We ran HSE06+D3 on orthorhombic Ga3As2P (space group Cmc21, #36) and found that its calculated least direct gap is 1.75 eV, its calculated band gap with spin-orbit coupling is 1.66 eV, its density is 5.09 g/cm³ and its energy above competing phases is 15 meV/atom.
We ran r2SCAN meta-GGA on monoclinic Na6CrO8 (space group P21/m, #11) and found that its calculated least direct gap is 0.47 eV.